A neutral Nb interstitial in ordered Ta0.5Nb0.5C (P31m, #157) (36 atoms/cell) was studied in rMS-RPBEl, where its density of states within about 0.4 eV of the Fermi level equals 0.465 states/eV per atom.
Within PET-OMat-S+D3(BJ) (machine-learned potential), In substituting for Hg (site 1 of 2) in Hg2Zn4S5Se (P3m1) (1 in 6) is found to have a substitution energy of -0.61 eV.
Within HSE06, ordered Mn2Ga0.5Al0.5 (Cmmm, #65) is found to have a calculated band gap of 0.00 eV.
Within r2SCAN, ordered Hf0.5Zr0.5Zn (P4/mmm, #123) is found to have a lattice constant a of 3.296 Å and a lattice constant c of 6.622 Å.
A (110) film of YScAgCu (approx. thickness 10 Å, Lu instead of the outermost Y) was studied in PBEsol, where its work function equals 3.51 eV.
Within r2SCAN, Cl substituting for S (3-fold site) in a sheet of ZrS3 (16.7% Cl) (remark: doubtful: the k-mesh, or the interpolation on it, may be too coarse) is found to have a work function of 5.19 eV.
ordered Ni5SiSe0.5S1.5 (Amm2, #38) was studied in r2SCAN+D3(BJ), where its volume equals 13.1 Å³ per atom.
Within r2SCAN, ordered In0.75Ga0.25Te0.25Se0.5S0.25 (Pm, #6) (remark: doubtful: it includes the strain energy of another functional's geometry) is found to have an energy of mixing from In4TeSe2S and Ga4TeSe2S in the Pm structure of -0.053 meV/atom.
Ba8Ca (I4/mmm, #139) was studied in r2SCAN, where its calculated band gap equals 0.00 eV.
Within PBEsol, a (110)-oriented surface of B2CS (I-42d, #122) (film thickness 8.8 Å) is found to have a surface energy of 1.84 J/m².
F substituting for O (site 1 of 3) in Li3MnO4 (Pmn21) (6.25% F) was studied in RS-DDH, where its calculated widest gap near the Fermi level equals 4.550 eV, its calculated gap between filled and empty levels equals 4.550 eV, its net spin moment of the cell equals 9 μB and its largest spin moment on one atom equals 2.499 μB.
The (001) surface of CaMnF6 (Fm-3m) (4.0 Å film) was studied in PBEsol, where its calculated band gap equals 1.64 eV.
Within CAM-B3LYP, a neutral missing O atom (next to 1 Ca, 1 In and 1 Os) in double perovskite Ca2OsInO6 (40 atoms/cell) (remark: not the ground state) is found to have a calculated widest gap near the Fermi level of 4.742 eV, a calculated gap between filled and empty levels of 4.742 eV, a net spin moment of the cell of 12 μB and a largest spin moment on one atom of 1.730 μB.
Substitutional Zn on the Ti site in A15 Ti3Ir (dopant: Zn, 16.7%) was studied in r2SCAN, where its density of states within about 0.4 eV of the Fermi level equals 0.996 states/eV per atom.
Within TASK, a neutral Sc vacancy in a sheet of ScInS3 (20-atom cell) (remark: doubtful: the cell, or its vacuum, may be too small for this result) is found to have a largest spin moment on one atom of 0.334 μB.
Within TM, a neutral Rh-on-Zn antisite defect in ordered Mg0.5Zn0.5HfRh2 (R-3m, #166) (32 atoms/cell) (remark: doubtful) is found to have a density of states within about 0.4 eV of the Fermi level of 0.374 states/eV per atom.